Calculations on MnCoBe4 in P63mc with DFT (r2SCAN) yield an average volume per atom of 8.8 A^3/atom.
With DFT (r2SCAN), we obtain for SiAs2Se5 in P-1 a net magnetization of 0.00 μB per atom.
Calculations on the Nb2Fe3Al (10-10) surface in P63/mmc with DFT (r2SCAN) yield a surface energy of 2.62 J/m^2.
Calculations on TiVN2 in Fd-3m (double counting: following, bands: r2scan, kelvin: 600) with r2SCAN+DMFT at 600 K yield a spectral weight on magnetic ions normalised to the total at the poorer edge of the DMFT energy gap, assigned 0 if there is no gap or a broad band sets it of 0.00 %.
With DFT (r2SCAN), we obtain for Ni2Pd7Te in C2/m (remark: the magnetic order is undecided) a largest atom-resolved magnetic moment of 1.14 Bohr magnetons, a magnetisation μ0M of 0.00 T, a magnitude of the spin polarization at the Fermi level of 0.00 % and an E(lowest non-FM order) − E(FM) of -1 meV per magnetic atom.
Calculations on the (130) surface of Ca2RuSbO7 in Imma with DFT (r2SCAN) (remark: may be polar) yield a surface energy of 1.41 J/m^2.
Calculations on InVO3 in Ibca with r2SCAN+U yield a largest atom-resolved magnetic moment of 1.56 Bohr magnetons, a magnetisation μ0M of 0.00 T and an E(lowest non-FM order) − E(FM) of -1 meV per magnetic atom.
Calculations on Bi4Fe2O9 in P-421c with r2SCAN+U yield a calculated band-gap energy of 1.44 eV.
With DFT (r2SCAN), we obtain for chromium mononitride (CrN) in Pm-3m a net magnetization of 0.12 μB per atom.
With DFT (r2SCAN), we obtain for Au3B7O13Cl in F-43c an E_f of -1.83 eV/atom.
With r2SCAN+rVV10, we obtain for InGeSb in P31 an E_f of -0.04 eV/atom.
Calculations on the BiInSe2 (10-14) surface in R-3m with r2SCAN+rVV10 yield a work function φ of 4.01 eV.
With DFT (r2SCAN), we obtain for the Hf2Ti2C3 (101) surface in C2/m a work function φ of 3.49 eV.
With DFT (r2SCAN), we obtain for GaHf2O4 in P21/c a net magnetization of 0.00 μB per atom.
Calculations on BeSi2O5 in P-1 with r2SCAN+rVV10 yield an average volume per atom of 12.4 A^3/atom.
With DFT (r2SCAN), we obtain for CrNb21O17 in P4/mmm a crystallographic density Dx of 7.34 g/cm^3, an E_coh per atom of 6.66 eV/atom and a Fermi-level density of states of 0.395 per eV per atom.
Calculations on Pd3SnO5 in C2/c with r2SCAN+rVV10 yield a net magnetization of 0.00 μB per atom.
With DFT (r2SCAN), we obtain for AlB2-type manganese diboride a modulus of rigidity (G) of 166 GPa and an E of 388 GPa.
With r2SCAN+rVV10, we obtain for MgIn2SnO6 in Pna21 a crystallographic density Dx of 6.29 g/cm^3 and an E_coh per atom of 4.86 eV/atom.
With DFT (r2SCAN), we obtain for manganese monosulfide (MnS) in Ibam a spin-spiral energy gain over the lowest collinear state of 5.4 meV per magnetic atom, a spin-spiral rotation angle per unit length of 85 ° per nm, a spin-spiral period of 42 angstrom and a deviation from collinearity of the nearest mutually rotated spins in the spin spiral of 7 deg.
With DFT (r2SCAN), we obtain for Ca2LuY2Co5C5 in P-4m2 a calculated band-gap energy of 0.00 eV.
Calculations on BaCo2N2 in I4/mcm with DFT (r2SCAN) yield an average volume per atom of 16.4 A^3/atom.
Calculations on Mo6AgC in P4mm with DFT (r2SCAN) yield an average volume per atom of 14.6 A^3/atom.
With DFT (r2SCAN), we obtain for GaAlAsP in R3m an average volume per atom of 21.6 A^3/atom.